amorphous In-Ga-Zn oxide (In:Ga:Zn = 4:1:1), O atom (bonded to 2 In and 1 Ga; 3.12 Å from the defect) at an O vacancy holding one H (charge +1; as H on metal; the missing O was bonded to 3 In and 1 Ga; nearest metals In at 2.2 Å, In at 2.2 Å, In at 2.3 Å, Ga at 2.4 Å and In at 3.1 Å) by LAK on r2SCAN geometries (remark: such values missed their lab check; a learned potential made the glass) -> quadrupole coupling C_Q of ¹⁷O 4.61 MHz
pseudomorphic Zn on Hf(0001), 1 monolayer by r2SCAN+rVV10 (remark: the slab's magnetism may be an artefact) -> work function 3.95 eV, shortest distance from the first layer to substrate Hf 2.85 Å, magnitude of the top layer's Hirshfeld spin moment per atom 0.19 μB
amorphous HfO2 with an initial OH density of 6.7 × 10¹⁴ cm⁻², after adsorbing 0.8 × 10¹⁴ HF cm⁻², 1.20 nm² cell by r2SCAN+rVV10 (remark: a rebuilt layer, which a real surface needn't reach; from a provisional projection; one patch of a glass that a learned potential made) -> mean F-Hf ICOHP (added F bonded to 1 Hf) -6.02 eV, mean F-Hf bond order ICOBI (added F bonded to 1 Hf) 0.67
diamond cubic Si in Fd-3m, cubic, C(Si)-H(i), charge 0, spin 1/2, about C3v symmetry, nucleus: Si with 4 Si at 2.34 to 2.36 Å, 3.55 Å from the atom with the most spin, mean of 3 alike by r2SCAN on HSE06 geometries (remark: the isotropic part lacks core polarization) -> isotropic ²⁹Si hyperfine coupling a -35.6 MHz, axial ²⁹Si hyperfine coupling b (A∥ = a + 2b) -3.06 MHz
Ru(0001), with a quarter layer of O in hcp hollows (2×2), Br atom (bonded to Hf, and to 3 Ru of the surface; one of 2 alike) of intact adsorbed HfBr4, coverage 0.99 per nm² by PBEsol ΔSCF on r2SCAN+rVV10 geometries (remark: not checked against measurements; partly dissociated, with a bond stretched by over 18%; a bond of the surface opens) -> core-level Br 3d5/2 binding-energy shift (relative to Br bonded to Hf in gaseous HfBr4, after adding the adsorbate-free surface's work function) -1.44 eV
the gas-phase dissociative electron attachment e⁻ + Ta(NEt)F3 → Ta(NEt)F2 + F⁻ by r2SCAN-D4//ωB97X-D3(BJ) (remark: not checked against measurements) -> thermochemical threshold energy at 0 K 3.23 eV
bare tetragonal SrTiO3(001), TiO2-ended, etch step CH3Cl(g) → CH3 (on 1 O) + Cl (on 1 Ti) (CH3Cl breaking its C-Cl bond), 1.21 nm² cell by transition-state theory on RPBE//r2SCAN+rVV10 (remark: not checked against measurements) -> log10 of the rate of crossing the barrier in s⁻¹ (from the gas at 1 Torr, per free site, 25 °C) -24.9, log10 of the rate of crossing the barrier in s⁻¹ (from the gas at 1 Torr, per free site, 250 °C) -13.7, log10 of the rate of crossing the barrier in s⁻¹ (from the gas at 1 Torr, per free site, 600 °C) -7.5
gas-phase negative ion formation via e⁻ + CHClBrI → CHBrI + Cl⁻ by B2GP-PLYP-D3(BJ)//ωB97X-D3(BJ) (remark: not checked against measurements) -> thermochemical threshold energy at 0 K -0.42 eV
cubic Mo in Im-3m, cubic, indium replacing molybdenum at the pure edge (1/2)⟨111⟩ dislocation, Burgers vector 1/2⟨111⟩, line along ⟨112⟩, glide plane (110), one defect per 7.7 Å of line by r2SCAN on PBEsol geometries (remark: this method missed its lab check in other metals) -> binding energy to the dislocation (positive if they attract) 1.12 eV
the gas-phase reaction Al(CH3CH(CH2)CH3)2Br → Al(CH3CH(CH2)CH3)(CH3)Br + CH3CHCH2 by r2SCAN-D4//PBE0-D3(BJ) (remark: the same calculation in ωB97M-V missed its lab check on main-group barriers) -> activation enthalpy at 298 K (one step) 126.3 kJ/mol
TiN(001)/monoclinic ZrO2(010)/TiN(001) capacitor with excess oxygen (5.5 atoms/nm²), H on O's site (2.0 Å into the monoclinic ZrO2(010) from the electrode's outer plane; nearest its centre are H at 0.0 Å, O at 1.0 Å and O at 1.4 Å) in a stack by PBEsol on r2SCAN geometries (remark: atoms' shifts narrowly missed their lab check; one small model of the interface; includes a wider rearrangement of the stack; atoms move off their sites) -> initial-state Ti 2p binding-energy shift caused by the defect (one atom 2.7 Å from the defect's centre) 0.10 eV, initial-state O 1s binding-energy shift caused by the defect (one atom 2.8 Å from the defect's centre) -0.06 eV, initial-state O 1s binding-energy shift caused by the defect (one atom 2.9 Å from the defect's centre) 0.22 eV, initial-state N 1s binding-energy shift caused by the defect (one atom 2.9 Å from the defect's centre) 0.25 eV, initial-state Zr 3d binding-energy shift caused by the defect (one atom 3.0 Å from the defect's centre) 0.18 eV, initial-state Zr 3d binding-energy shift caused by the defect (one atom 3.1 Å from the defect's centre) -0.32 eV
Ta(C2H5)Br4/Al3Ta(110) (Al-terminated) by rev-vdW-DF2 -> net Bader charge on the adsorbate -1.66 e, work function change on adsorption (one adsorbate per 1.4 nm²) 0.43 eV, highest harmonic wavenumber of the adsorbate 2995 cm-1
superlattice of alternating rutile TiO2 and HfO2 layers in the (110) orientation, 1 and 1 cation planes in turn, stress-free, space group Pm, the ideal rutile cell's axes a ≤ b by LDA (remark: not checked against measurements) -> lattice constant a 4.699 Å, lattice constant b 4.699 Å, lattice constant c 3.081 Å, volume per formula unit 34.01 Å³, largest deviation of a cell angle from 90° 1.3 degrees
fcc Rh Σ27 (1 -4 1)/(-11 -4 5) asymmetric grain boundary (θ = 35.4°) with interstitial O, site ranked 132 of 146 from the most stable by a learned potential, 1.09 solute atoms per nm² by RPBE (remark: not checked against measurements) -> segregation energy from its most stable site in bulk Rh (negative if bound) -0.10 eV
orthorhombic NiSi in Pnma, orthorhombic, H bound to the Si vacancy, H next to 3 Ni, including the vacancy's formation, H taken from H2 gas, removed Si referred to the pure element by r2SCAN (remark: not checked against measurements) -> solution energy (without zero-point energy) 1.43 eV, solution energy (with zero-point energy) 1.46 eV
Si dangling bond (backed by three N) with added H near the interface of SiO2 on Si3N4 (model 2), 5.4 Å into the amorphous Si3N4 from interface 1 by r2SCAN (remark: one site in one model; this method missed its lab check) -> Si-H bond length (charge state 0) 1.432 Å, harmonic Si-H stretch wavenumber (charge state 0) 2579 cm-1, anharmonic Si-H stretch wavenumber (charge state 0) 2535 cm-1, harmonic Si-D stretch wavenumber (charge state 0) 1856 cm-1, anharmonic Si-D stretch wavenumber (charge state 0) 1833 cm-1
monoclinic ScAl7N8 in Cm, monoclinic, H(i), an ordered alloy by DD-RSH-CAM (remark: a lower state may be missing; this method missed its lab check) -> transition level above valence band (+1/-1) 3.89 eV, transition level below conduction band (+1/-1) 2.12 eV
amorphous In2O3, O atom (bonded to 3 In; 3.37 Å from the defect) at an O vacancy holding one H (charge +1; as H on metal; the missing O was bonded to 4 In; nearest metals In at 2.2 Å, In at 2.2 Å, In at 2.4 Å, In at 2.6 Å and In at 3.6 Å) by HSE06 on r2SCAN geometries (remark: such values missed their lab check; a learned potential made the glass; includes a lasting rearrangement of the glass) -> quadrupole coupling C_Q of ¹⁷O 3.42 MHz
wurtzite ZnO with Mg on 50% of the cation sites, with the dopants confined to every second basal plane, stress-free, Zn24Mg24O48 cell, uniform polarization reversal through the layered hexagonal structure by PBEsol (remark: not checked against measurements) -> switching barrier 35.6 meV per formula unit, energy of the reversed state relative to the start, with the dopants left in place 0.1 meV per formula unit
N occupying the oxygen site in a-Ga2O3, charge 0, with N bonded to Ga at 1.86 Å, Ga at 1.94 Å, Ga at 1.94 Å by r2SCAN (remark: a learned potential made the glass) -> Bader charge of that N -1.15 e
a-InGaZnO4 (6.9 OH/nm²), surface In atom (bonded to 5 O, and to Cl of the adsorbate; 1.2 Å below the adsorbate-free surface's top heavy atom) beside intact adsorbed TaCl5, coverage 0.86 per nm² by r2SCAN ΔSCF on r2SCAN+rVV10 geometries (remark: its lab check passed, but had no case like this; one small patch, and a learned potential made the glass; the surface is metastable, as it has a lower form; its calibration, in a metal, may not carry over; at best metastable, as a reacted form is lower; a bond of the surface opens) -> core-level In 3d5/2 binding energy (from the vacuum level of the adsorbate-free surface, calibrated to one measured line) 449.44 eV
NH2/NH-terminated β-Si3N4(0001) (6.0 NH2 nm⁻², 6.0 NH nm⁻²), band of the bend of NH bonded to two Si (2 modes per cell) at the reacting site before the step N-H* + Si(nPr)Cl3 → N-Si(nPr)Cl2* + HCl, 1.5 nm² cell by r2SCAN+rVV10 (remark: not checked against measurements) -> infrared intensity (per cell, field normal to the surface) 20 km/mol
wurtzite ZnO in P63mc, Sn on Zn's site next to a vacancy of Zn, charge +1, spin 1/2, about C1 symmetry, nucleus: O with 4 Zn at 1.96 to 1.99 Å, 3.0 Å from the atom with the most spin by HSE06 -> principal ¹⁷O hyperfine value (smallest in size) 1.50 MHz, principal ¹⁷O hyperfine value (middle in size) 1.57 MHz, principal ¹⁷O hyperfine value (largest in size) -17.1 MHz, core-polarization part of the isotropic ¹⁷O hyperfine coupling 5.19 MHz
model ruthenium native oxide, disordered RuO2 on Ru(0001), OH density 3.8 per nm², tricarbonyl(trimethylenemethane)ruthenium adsorbed on a full inhibitor layer of aniline (bound by aniline + OH* → C6H6N* + H2O; 3.8 per nm²), 1.57 nm² cell by transition-state theory on r2SCAN+rVV10 (remark: not checked against measurements; one patch of a glass that a learned potential made; with estimated vibrations) -> log10 of the rate constant of molecular desorption in s⁻¹ (150 °C) 12.5
SiCl(CH3)2(ads) → Si(CH3)2(ads) + Cl(ads) on the Ni(111) surface by harmonic transition-state theory on optB88-vdW//rev-vdW-DF2 (remark: the same calculation in rev-vdW-DF2 missed its lab check on barriers) -> log10 of the forward rate constant in s⁻¹ (200 °C) 11.7, log10 of the forward rate constant in s⁻¹ (300 °C) 11.9, log10 of the forward rate constant in s⁻¹ (400 °C) 11.9, log10 of the backward rate constant in s⁻¹ (300 °C, per site at unit coverages) 8.6
triclinic Ta6S in P-1, triclinic, r2SCAN structure, axes a < c < b by r2SCAN+SOC + Boltzmann transport with a constant mean free path (remark: not checked against measurements) -> transverse orbital magnetoresistance Δρ/ρ (averaged over three axes, with field times mean free path at 100 T nm) 3.2 %, transverse orbital magnetoresistance Δρ/ρ (averaged over three axes, with field times mean free path at 1000 T nm) 93 %, longitudinal orbital magnetoresistance Δρ/ρ (averaged over three axes, with field times mean free path at 100 T nm) 1.6 %, longitudinal orbital magnetoresistance Δρ/ρ (averaged over three axes, with field times mean free path at 1000 T nm) 36 %
SiF4/r-TiO2(110) (clean), coverage 0.87 per nm², intact by RPBE-D3//r2SCAN+rVV10 (remark: not checked against measurements; depends on the slab's thickness; at best metastable, as a reacted form is lower in r2SCAN+rVV10) -> adsorption energy (negative if bound) -0.41 eV
Ta((CH3)3CN)(CH3NCH2)(N(CH3)2)2 adsorbed on Si-terminated TaSi2(10-12) by RPBE//rev-vdW-DF2 (remark: the same calculation in rev-vdW-DF2 missed its lab check) -> formation energy (against Ta(s), CH4(g), NH3(g) and H2(g)) 10.36 eV
amorphous SiO2 with 4.1 OH per nm², band of the bend of OH bonded to Si (mixed with the Si-O stretch of OH bonded to Si; the higher in wavenumber of 2 such; one mode per cell) at the reacting site before the step O-H* + O-HfCl3* → (O)2HfCl2* + HCl (earlier: HfCl4 binds at O-H and loses Cl as HCl), 1.5 nm² cell by PBEsol (remark: not checked against measurements; one small patch, and a learned potential made the glass) -> infrared intensity (per cell, field normal to the surface) 11 km/mol
clean Si(001)-(2×1) under −3.0% biaxial strain, reaction Ge (adatom) + Si (top layer) → Ge (top layer) + Si (adatom) (an adatom's exchange into the top layer), 2.22 nm² cell by RPBE//r2SCAN+rVV10 (remark: not checked against measurements) -> reaction energy 0.35 eV, reaction energy (to the product, at the best site found) 0.09 eV
cubic diamond (C), Ir(C), in its lowest form at each charge by HSE06 -> relaxation volume (charge -1, Fermi level at the valence band top) 14.1 Å³, relaxation volume (charge -1, Fermi level at the conduction band bottom) 13.2 Å³, slope of the formation energy with tensile biaxial strain in the (001) plane (charge -1, Fermi level at the valence band top) -727 meV/%, slope of the formation energy with tensile strain under uniaxial stress along [110] (charge -1, Fermi level at the valence band top, minimum over orientations) -414 meV/%, slope of the formation energy with tensile strain under uniaxial stress along [110] (charge -1, Fermi level at the valence band top, maximum over orientations) -306 meV/%
dissociative ionization of gas-phase SF3Br by electron impact to give SF3⁺ + Br + 2e⁻ by PBE0-D3(BJ)//ωB97X-D3(BJ) (remark: not checked against measurements) -> thermochemical threshold energy at 0 K 10.24 eV